First-principles data

formula & space group & method & result \\
\hline
C20H18I4N4O2 & P-1 & r2SCAN+rVV10 & shortest H–N bond length 1.02 Å; shortest C–H bond length 1.09 Å; shortest C–N bond length 1.15 Å; shortest C–C distance 1.23 Å; shortest C–O bond length 1.24 Å; shortest C–I bond length 2.12 Å \\
ZnMg$_{2}$F$_{6}$ & Pnnm & r2SCAN shifted to the HSE06 gap & index of refraction along a at a wavelength of 589 nm 1.39; refractive index at 589 nm for light polarized along b 1.42; refractive index along the c axis at 589 nm 1.41 \\
Sn$_{2}$RhBa$_{6}$ & P2$_{1}$/c & r2SCAN & average Bader volume per Ba atom 37.5 Å3; average Bader volume per Rh atom 35.6 Å3; average Bader volume per Sn atom 69.0 Å3 \\
β-Ba$_{3}$Ge$_{4}$ & - & r2SCAN & in-plane (ab) electron effective mass 0.48 m₀; c-axis electron effective mass 1.1 m₀ \\
PdMgGd & P$\bar{6}$2m & r2SCAN & average Bader volume per Gd atom 20.1 Å3; average Bader volume per Mg atom 8.3 Å3; average Bader volume per Pd atom 37.6 Å3 \\
At$_{3}$Cl$_{2}$ & P1 & r2SCAN+rVV10 & average At Bader charge 0.32 e; average Cl Bader charge -0.48 e \\
La$_{2}$VAgN & P4/mmm, no. 123 & r2SCAN & net magnetization 0.47 μB/atom \\
MoMnGaC & P-6m2 & r2SCAN & CIELAB lightness L* 74; a* 5; b* value 0.00; CIELAB chroma 5 \\
Rh4Sn3Si & Pm & r2SCAN & plasma energy 4.70 eV; √⟨v_F²⟩ 6.27 ×10⁵ m/s; ρ$_{0λ}$ product 14.8 ×10⁻¹⁶ Ω m²; ω$_{p}$,min 2.53 eV; maximum plasma frequency 5.93 eV; product of resistivity and electron mean free path along the most favourable axis 9.28 ×10⁻¹⁶ Ω m² \\
Pt$_{3}$Ca$_{2}$O$_{8}$ & R$\bar{3}$m & r2SCAN & electron effective mass for density of states calculations 5.9 m₀; effective DOS N$_{c}$ (T = 300 K) 3.6e+20 cm⁻³; spacing of the two lowest CBs 0.43 eV; effective mass (holes) 3.4 m₀; density of states effective mass of holes 3.2 m₀; effective valence band density of states (300 K) 1.5e+20 cm⁻³ \\
Ba$_{4}$O$_{3}$ & P$\bar{4}$3m & r2SCAN+rVV10 & number of electrons per f.u. not assigned to any atom 0.29 \\
ZnVO$_{5}$As & Pnma & r2SCAN & splitting between the top valence band and the next same-spin band 0.00 eV \\